DFT results

1. α-Al<sub>2</sub>O<sub>3</sub> (#167), Pt dopant on an Al site, charge -1, spin 1, about C3 symmetry, nucleus: Al with 6 O at 1.81 to 1.99 Å, 3.59 Å from the atom with the most spin, mean of 3 alike: DD-PBE0 on HSE06 geometries quadrupole coupling eQVzz/h of ²⁷Al -4.57 MHz, net spin on the atom (in its Voronoi cell) 0.002 electrons
2. AlN, S dopant on a N site neighboring a S dopant on a N site, charge -1, spin 1/2, about Cs symmetry, nucleus: Al with 4 N at 1.88 to 1.91 Å, 3.27 Å from the atom with the most spin: r²SCAN on HSE06 geometries quadrupole coupling eQVzz/h of ²⁷Al -2.67 MHz, net spin on the atom (in its Voronoi cell) 0.010 electrons